[r²SCAN] hexagonal Mg4Ir2GeSi in P-6m2, No. 187, (11-20) surface plane, 8.4 Å thick: E_surf = 1.36 J m⁻²
[HISS+SOC] monoclinic Pb2HgS3 in C2/m, No. 12, (100) surface plane, 6.0 Å thick (remark: doubtful: it includes the strain energy of another functional's geometry): E_surf = 0.51 J m⁻²
[PBEsol] Ta2Nb2CN in P3m1, (11-20) surface, 6.2 Å film: E_surf = 3.34 J m⁻²
[PET-OMat-S (machine-learned potential)] cubic Ta2WMn in Fm-3m, No. 225, (110) surface plane, 8.8 Å thick: E_surf = 2.70 J m⁻²
[r2SCAN+SOC] rhombohedral BaMgAuAg in R3m, No. 160, (11-20) surface plane, 9.5 Å thick (remark: doubtful: it includes the strain energy of another functional's geometry): E_surf = 0.69 J m⁻²
[PBEsol] ε-Ti2N in P42/mnm, (001) surface, 7.5 Å film: E_surf = 3.01 J m⁻²
[r2SCAN+D3(BJ)-ATM] rhombohedral IrO3 in R-3c, No. 167, (11-20) surface plane, 12.0 Å thick: E_surf = 1.09 J m⁻²
[PET-OMat-S (machine-learned potential)] tetragonal Ti4NbCo5 in P4/mmm, No. 123, (110) surface plane, 8.2 Å thick: E_surf = 1.76 J m⁻²
[r²SCAN] monoclinic TaMo2Si6 in C2/m, No. 12, (001) surface plane, 9.0 Å thick: E_surf = 2.49 J m⁻²
[SevenNet-l3i5+D3(BJ) (machine-learned potential)] orthorhombic Ca2MgO3 in Immm, No. 71, (001) surface plane, 9.8 Å thick: E_surf = 1.72 J m⁻²
[r²SCAN] Heusler ScPd2Al in Fm-3m, No. 225, (110) surface plane, 4.5 Å thick: E_surf = 1.30 J m⁻²
[PBEsol] Ag4Cu3 in I4mm, (100) surface, 5.6 Å film (remark: doubtful: the cells may differ in a second way, such as a distortion that only some of them made, so their differences needn't come from the stated change): E_surf = 1.28 J m⁻²
[r²SCAN] rhombohedral Pb3CdS2Se2 in R-3m, No. 166, (11-20) surface plane, 10.4 Å thick: E_surf = 0.37 J m⁻²
[PBEsol] monoclinic Ag6Al in C2/m, No. 12, (001) surface plane, 6.3 Å thick: E_surf = 1.21 J m⁻²
[r²SCAN] MoMnFeAl in F-43m, (110) surface, 8.2 Å film (remark: doubtful): E_surf = 2.22 J m⁻²
[r²SCAN] tetragonal BaMnFeP2 in I-4m2, No. 119, (100) surface plane, 5.7 Å thick: E_surf = 1.01 J m⁻²
[r²SCAN] YCu3Ga2 in P63/mmc, (10-10) surface, 10.6 Å film: E_surf = 1.65 J m⁻²
[HISS] orthorhombic SrYAgSTe2 in Cmcm, No. 63, (010) surface plane, 14.3 Å thick (remark: doubtful: it includes the strain energy of another functional's geometry): E_surf = 0.54 J m⁻²
[r²SCAN] hexagonal AmCl3 in P63/m, No. 176, (0001) surface plane, 8.2 Å thick (remark: doubtful: it includes the strain energy of another functional's geometry): E_surf = 0.23 J m⁻²
[PET-OMat-S (machine-learned potential)] orthorhombic NbRhPt3 in Cmcm, No. 63, (001) surface plane, 3.9 Å thick: E_surf = 2.15 J m⁻²
[r2SCAN+SOC] La8Al2Ge in C2/m, (001) surface, 13.4 Å film (remark: doubtful: it includes the strain energy of another functional's geometry): E_surf = 0.86 J m⁻²
[optB86b-vdW] orthorhombic ZrTiN in Pmmn, No. 59, (100) surface plane, 9.5 Å thick (remark: doubtful: it includes the strain energy of another functional's geometry): E_surf = 2.61 J m⁻²
[r2SCAN+D4] anticotunnite Mg2Si, (001) surface plane, 12.0 Å thick (remark: doubtful: it includes the strain energy of another functional's geometry): E_surf = 0.87 J m⁻²
[HSE06] orthorhombic Ga3NAsSb in Imm2, No. 44, (100) surface plane, 7.5 Å thick (remark: doubtful: it includes the strain energy of another functional's geometry): E_surf = 0.32 J m⁻²
[HSE06] monoclinic Y2SnTe4 in C2/m, No. 12, (001) surface plane, 20.3 Å thick (remark: doubtful: it includes the strain energy of another functional's geometry): E_surf = 0.87 J m⁻²
[HISS] RbHgF2Br in P21/m, (110) surface, 3.9 Å film (remark: doubtful: it includes the strain energy of another functional's geometry): E_surf = 0.10 J m⁻²
[r²SCAN] tetragonal FeNiCu2 in P4mm, No. 99, (110) surface plane, 7.1 Å thick: E_surf = 2.03 J m⁻²
[r²SCAN] Cu2HfSSe2 in C2/m, (001) surface, 13.3 Å film: E_surf = 0.41 J m⁻²
[PET-MAD-S 1.6 (machine-learned potential)] monoclinic MgCd3Te4 in Cm, No. 8, (010) surface plane, 9.2 Å thick: E_surf = 0.27 J m⁻²
[HISS] tetragonal Ta2Ge in I4/mcm, No. 140, (101) surface plane, 6.0 Å thick (remark: doubtful: it includes the strain energy of another functional's geometry): E_surf = 2.50 J m⁻²
[vdW-DF-cx] monoclinic Sc6Te2Se in C2/m, No. 12, (010) surface plane, 7.6 Å thick (remark: doubtful: it includes the strain energy of another functional's geometry): E_surf = 1.36 J m⁻²
[r²SCAN] CrB-type LaGa in Cmcm, No. 63, (100) surface plane, 4.5 Å thick: E_surf = 1.02 J m⁻²